Calculated properties

Calculations on Y4CBi2 in I4/mmm with r2SCAN+rVV10 yield an unscreened free-carrier plasma energy ħω_p of 3.03 eV, a minimum principal-axis bare plasma energy ħω_p,min of 2.70 eV, a lowest volume plasmon energy Ep of 14.72 eV, a total solar absorptance of an opaque surface of 57 %, a VLT (10 nm film) of 48 % and a hyperbolic window width of 0.00 eV.

With DFT (r2SCAN), we obtain for Nb2OsB2 in P4/mnc an unscreened free-carrier plasma energy ħω_p of 3.05 eV, a total solar absorptance of an opaque surface of 43 %, a VLT (10 nm film) of 20 %, a hyperbolic window width of 0.00 eV and a mean imaginary part of the interband dielectric function from 800 to 2500 nm of 44.

With DFT (r2SCAN), we obtain for SrPd2SiP in I4mm an unscreened free-carrier plasma energy ħω_p of 4.44 eV, a minimum principal-axis bare plasma energy ħω_p,min of 3.93 eV, a lowest volume plasmon energy Ep of 14.80 eV, a plasmonic figure of merit −ε′/ε″ at 633 nm of 0.22, a total solar absorptance of an opaque surface of 48 % and a VLT (10 nm film) of 45 %.

Calculations on YMnC2 in P63/mmc with DFT (r2SCAN) yield an unscreened free-carrier plasma energy ħω_p of 3.12 eV, a minimum principal-axis bare plasma energy ħω_p,min of 2.25 eV, a lowest volume plasmon energy Ep of 15.38 eV, a total solar absorptance of an opaque surface of 60 %, a VLT (10 nm film) of 48 % and a hyperbolic window width of 0.00 eV.

With DFT (r2SCAN), we obtain for SrRhAsF in P4/nmm an unscreened free-carrier plasma energy ħω_p of 3.32 eV, a minimum principal-axis bare plasma energy ħω_p,min of 0.13 eV, a lowest volume plasmon energy Ep of 14.03 eV, a total solar absorptance of an opaque surface of 63 %, a VLT (10 nm film) of 43 % and a hyperbolic window width of 0.45 eV.

With DFT (r2SCAN), we obtain for Sr3Sn2N2 in I4/mmm an unscreened free-carrier plasma energy ħω_p of 3.76 eV, a minimum principal-axis bare plasma energy ħω_p,min of 1.37 eV, a lowest volume plasmon energy Ep of 11.81 eV, a total solar absorptance of an opaque surface of 53 %, a VLT (10 nm film) of 54 % and a hyperbolic window width of 1.04 eV.

Calculations on Sc5Ir4Cu in P4/mmm with DFT (r2SCAN) yield an unscreened free-carrier plasma energy ħω_p of 4.32 eV, a minimum principal-axis bare plasma energy ħω_p,min of 4.26 eV, a lowest volume plasmon energy Ep of 12.67 eV, a plasmonic figure of merit −ε′/ε″ at 633 nm of 0.78, a total solar absorptance of an opaque surface of 39 % and a VLT (10 nm film) of 42 %.

With DFT (r2SCAN), we obtain for La2Pt4ZnAs3 in P-4m2 an unscreened free-carrier plasma energy ħω_p of 3.75 eV, a minimum principal-axis bare plasma energy ħω_p,min of 3.16 eV, a lowest volume plasmon energy Ep of 13.37 eV, a total solar absorptance of an opaque surface of 49 %, a VLT (10 nm film) of 30 % and a hyperbolic window width of 0.00 eV.

Calculations on Rh4Pt3Cu in C2/m with DFT (r2SCAN) yield an unscreened free-carrier plasma energy ħω_p of 4.11 eV, a minimum principal-axis bare plasma energy ħω_p,min of 3.72 eV, a plasmonic figure of merit −ε′/ε″ at 633 nm of 1.1, a total solar absorptance of an opaque surface of 19 %, a VLT (10 nm film) of 14 % and a hyperbolic window width of 0.00 eV.

Calculations on TiNbVW in F-43m with DFT (r2SCAN) yield an unscreened free-carrier plasma energy ħω_p of 5.49 eV, a lowest volume plasmon energy Ep of 10.17 eV, a plasmonic figure of merit −ε′/ε″ at 633 nm of 0.02, a total solar absorptance of an opaque surface of 38 %, a VLT (10 nm film) of 20 % and a mean imaginary part of the interband dielectric function from 800 to 2500 nm of 41.

With DFT (r2SCAN), we obtain for MgTi5Ir6 in Immm an unscreened free-carrier plasma energy ħω_p of 4.42 eV, a minimum principal-axis bare plasma energy ħω_p,min of 3.01 eV, a lowest volume plasmon energy Ep of 13.42 eV, a total solar absorptance of an opaque surface of 43 %, a VLT (10 nm film) of 14 % and a hyperbolic window width of 0.28 eV.

With DFT (r2SCAN), we obtain for Ca3Au2Al4 in C2/m an unscreened free-carrier plasma energy ħω_p of 3.77 eV, a minimum principal-axis bare plasma energy ħω_p,min of 2.94 eV, a lowest volume plasmon energy Ep of 11.99 eV, a plasmonic figure of merit −ε′/ε″ at 633 nm of 0.42, a total solar absorptance of an opaque surface of 38 % and a VLT (10 nm film) of 28 %.

Calculations on Ca3Ni2Cu2As4 in P-3m1 with DFT (r2SCAN) yield an unscreened free-carrier plasma energy ħω_p of 3.19 eV, a minimum principal-axis bare plasma energy ħω_p,min of 0.46 eV, a lowest volume plasmon energy Ep of 15.06 eV, a total solar absorptance of an opaque surface of 57 %, a VLT (10 nm film) of 48 % and a hyperbolic window width of 0.47 eV.

With DFT (r2SCAN), we obtain for La4Mg3 in I4/mmm an unscreened free-carrier plasma energy ħω_p of 4.27 eV, a minimum principal-axis bare plasma energy ħω_p,min of 3.71 eV, a lowest volume plasmon energy Ep of 10.45 eV, a plasmonic figure of merit −ε′/ε″ at 633 nm of 0.67, a total solar absorptance of an opaque surface of 30 % and a VLT (10 nm film) of 24 %.

Calculations on Hf4BN3 in Pm-3m with DFT (r2SCAN) yield an unscreened free-carrier plasma energy ħω_p of 5.73 eV, a lowest volume plasmon energy Ep of 18.94 eV, a plasmonic figure of merit −ε′/ε″ at 633 nm of 0.27, a total solar absorptance of an opaque surface of 39 %, a VLT (10 nm film) of 44 % and a mean imaginary part of the interband dielectric function from 800 to 2500 nm of 26.

With DFT (r2SCAN), we obtain for MoAlB4 in Immm an unscreened free-carrier plasma energy ħω_p of 5.48 eV, a minimum principal-axis bare plasma energy ħω_p,min of 4.48 eV, a lowest volume plasmon energy Ep of 22.49 eV, a total solar absorptance of an opaque surface of 49 %, a VLT (10 nm film) of 38 % and a hyperbolic window width of 0.00 eV.

Calculations on CaPdAu5 in I-4m2 with DFT (r2SCAN) yield an unscreened free-carrier plasma energy ħω_p of 4.96 eV, a minimum principal-axis bare plasma energy ħω_p,min of 3.89 eV, a plasmonic figure of merit −ε′/ε″ at 633 nm of 0.50, a total solar absorptance of an opaque surface of 36 %, a VLT (10 nm film) of 28 % and a hyperbolic window width of 0.00 eV.

With DFT (r2SCAN), we obtain for CaPtGa in P63/mmc an unscreened free-carrier plasma energy ħω_p of 6.34 eV, a minimum principal-axis bare plasma energy ħω_p,min of 5.16 eV, a lowest volume plasmon energy Ep of 11.49 eV, a plasmonic figure of merit −ε′/ε″ at 633 nm of 0.78, a total solar absorptance of an opaque surface of 33 % and a VLT (10 nm film) of 43 %.

Calculations on RbCu4S3 in P4/mmm with DFT (r2SCAN) yield an unscreened free-carrier plasma energy ħω_p of 2.13 eV, a minimum principal-axis bare plasma energy ħω_p,min of 0.96 eV, a lowest volume plasmon energy Ep of 0.97 eV, a width of the transparency window above the plasmon of 0.25 eV, a total solar absorptance of an opaque surface of 77 % and a VLT (10 nm film) of 75 %.

Calculations on MgNiRhZn in F-43m with DFT (r2SCAN) yield an unscreened free-carrier plasma energy ħω_p of 5.40 eV, a lowest volume plasmon energy Ep of 15.45 eV, a plasmonic figure of merit −ε′/ε″ at 633 nm of 0.32, a total solar absorptance of an opaque surface of 39 %, a VLT (10 nm film) of 26 % and a mean imaginary part of the interband dielectric function from 800 to 2500 nm of 26.

Calculations on Ta4GaSiC2 in P-6m2 with DFT (r2SCAN) yield an unscreened free-carrier plasma energy ħω_p of 4.26 eV, a minimum principal-axis bare plasma energy ħω_p,min of 2.81 eV, a lowest volume plasmon energy Ep of 21.56 eV, a plasmonic figure of merit −ε′/ε″ at 633 nm of 0.02, a total solar absorptance of an opaque surface of 44 % and a VLT (10 nm film) of 25 %.

With DFT (r2SCAN), we obtain for Ta3V3Sb2 in R32 an unscreened free-carrier plasma energy ħω_p of 1.96 eV, a lowest volume plasmon energy Ep of 20.31 eV, a total solar absorptance of an opaque surface of 41 %, a VLT (10 nm film) of 17 %, a hyperbolic window width of 0.00 eV and a mean imaginary part of the interband dielectric function from 800 to 2500 nm of 44.

With DFT (r2SCAN), we obtain for Mg5Zn3 in P63/mcm an unscreened free-carrier plasma energy ħω_p of 5.15 eV, a minimum principal-axis bare plasma energy ħω_p,min of 5.03 eV, a lowest volume plasmon energy Ep of 11.60 eV, a plasmonic figure of merit −ε′/ε″ at 633 nm of 2.0, a total solar absorptance of an opaque surface of 14 % and a VLT (10 nm film) of 18 %.

With DFT (r2SCAN), we obtain for AgGa3Al4 in Imm2 an unscreened free-carrier plasma energy ħω_p of 8.19 eV, a minimum principal-axis bare plasma energy ħω_p,min of 8.03 eV, a lowest volume plasmon energy Ep of 14.22 eV, a plasmonic figure of merit −ε′/ε″ at 633 nm of 1.8, a total solar absorptance of an opaque surface of 12 % and a VLT (10 nm film) of 10 %.

Calculations on Zr3RhPd2Al3 in P-62m with DFT (r2SCAN) yield an unscreened free-carrier plasma energy ħω_p of 3.41 eV, a minimum principal-axis bare plasma energy ħω_p,min of 2.02 eV, a lowest volume plasmon energy Ep of 16.26 eV, a plasmonic figure of merit −ε′/ε″ at 633 nm of 0.08, a total solar absorptance of an opaque surface of 44 % and a VLT (10 nm film) of 21 %.

Calculations on Fe4Rh2GaSi in P-4m2 with DFT (r2SCAN) yield an unscreened free-carrier plasma energy ħω_p of 4.76 eV, a lowest volume plasmon energy Ep of 19.00 eV, a plasmonic figure of merit −ε′/ε″ at 633 nm of 0.23, a total solar absorptance of an opaque surface of 42 %, a VLT (10 nm film) of 23 % and a hyperbolic window width of 0.00 eV.

Calculations on Y2HfZrP4 in P2/m with DFT (r2SCAN) yield an unscreened free-carrier plasma energy ħω_p of 5.00 eV, a minimum principal-axis bare plasma energy ħω_p,min of 4.85 eV, a lowest volume plasmon energy Ep of 17.84 eV, a total solar absorptance of an opaque surface of 53 %, a VLT (10 nm film) of 46 % and a hyperbolic window width of 0.00 eV.

Calculations on LaAuGa5 in P4/mmm with DFT (r2SCAN) yield an unscreened free-carrier plasma energy ħω_p of 5.40 eV, a minimum principal-axis bare plasma energy ħω_p,min of 4.14 eV, a lowest volume plasmon energy Ep of 13.63 eV, a plasmonic figure of merit −ε′/ε″ at 633 nm of 0.34, a total solar absorptance of an opaque surface of 30 % and a VLT (10 nm film) of 16 %.

With DFT (r2SCAN), we obtain for LaFe2Al2B in P4/mmm an unscreened free-carrier plasma energy ħω_p of 2.17 eV, a lowest volume plasmon energy Ep of 14.74 eV, a total solar absorptance of an opaque surface of 50 %, a VLT (10 nm film) of 31 % and a mean imaginary part of the interband dielectric function from 800 to 2500 nm of 31.

Calculations on Pr2Co2I in P63/mmc with r2SCAN+rVV10 yield an unscreened free-carrier plasma energy ħω_p of 2.25 eV, a minimum principal-axis bare plasma energy ħω_p,min of 1.55 eV, a lowest volume plasmon energy Ep of 13.83 eV, a total solar absorptance of an opaque surface of 54 %, a VLT (10 nm film) of 31 % and a hyperbolic window width of 0.00 eV.

With DFT (r2SCAN), we obtain for V2W3Mo4 in P-3m1 an unscreened free-carrier plasma energy ħω_p of 6.62 eV, a minimum principal-axis bare plasma energy ħω_p,min of 6.43 eV, a lowest volume plasmon energy Ep of 10.99 eV, a plasmonic figure of merit −ε′/ε″ at 633 nm of 0.03, a total solar absorptance of an opaque surface of 36 % and a VLT (10 nm film) of 17 %.

With DFT (r2SCAN), we obtain for HfNbMo2 in Fm-3m an unscreened free-carrier plasma energy ħω_p of 8.02 eV, a lowest volume plasmon energy Ep of 11.28 eV, a plasmonic figure of merit −ε′/ε″ at 633 nm of 0.24, a total solar absorptance of an opaque surface of 31 %, a VLT (10 nm film) of 27 % and a mean imaginary part of the interband dielectric function from 800 to 2500 nm of 32.